pristine W(110), SiH3(NSi2H6) adsorbed, 1.13 nm² cell, gas at 10 Pa; transition-state theory on rev-vdW-DF2//r²SCAN+rVV10 (remark: this method missed its lab check on desorption); lg θ_eq for molecular adsorption at 250 °C, with no reactions considered: 0.0
amorphous SiO₂ with 4.1 OH/nm², MoCl5 adsorbed on a full inhibitor layer of butanoic acid (bound by nPrCOOH + OH* → C4H7O2* + H2O; 3.4 per nm²), 1.45 nm² cell, gas at 10 Pa; transition-state theory on optB88-vdW//r²SCAN+rVV10 (remark: not checked against measurements; one patch of a glass that a learned potential made; the slab has a lower form; with estimated vibrations); lg θ_eq for molecular adsorption at 400 °C, with no reactions considered: -3.2
a-Si₃N₄ with 4.3 NH₂/nm² and 4.3 NH/nm², Mo(CO)6 adsorbed on a full inhibitor layer of trichloro(propyl)silane (bound by Si(nPr)Cl3 + H* → SiC3H7Cl2* + HCl; 2.6 per nm²), less one molecule per cell,, 1.16 nm² cell, gas at 10 Pa; transition-state theory on r²SCAN+rVV10 (remark: not checked against measurements; one patch of a glass that a learned potential made; the slab has a lower form; with estimated vibrations); lg θ_eq for molecular adsorption at 250 °C, with no reactions considered: -8.3
pristine Ru(0001), tricarbonyl(trimethylenemethane)ruthenium adsorbed on a full inhibitor layer of HCOOH (bound by HCOOH → CHO2* + ½ H2; 7.6 per nm²), 1.57 nm² cell, gas at 10 Pa; transition-state theory on r²SCAN+rVV10 (remark: not checked against measurements; with estimated vibrations); lg θ_eq for molecular adsorption at 250 °C, with no reactions considered: -8.6
pristine Mo(110), MoCl5 adsorbed on a full inhibitor layer of p-toluidine (bound by toluidine → C7H8N* + ½ H2; 2.0 per nm²), less one molecule per cell,, 1.54 nm² cell, gas at 10 Pa; transition-state theory on optB88-vdW//r²SCAN+rVV10 (remark: not checked against measurements; with estimated vibrations); lg θ_eq for molecular adsorption at 400 °C, with no reactions considered: 0.0
amorphous Al2O3 with 7.2 OH per nm², MoO2Cl2 adsorbed on a full inhibitor layer of aniline (bound by aniline + OH* → C6H6N* + H2O; 4.5 per nm²), 1.11 nm² cell, gas at 10 Pa; transition-state theory on r²SCAN+rVV10 (remark: not checked against measurements; one patch of a glass that a learned potential made; the slab has a lower form; with estimated vibrations); lg θ_eq for molecular adsorption at 400 °C, with no reactions considered: -11.0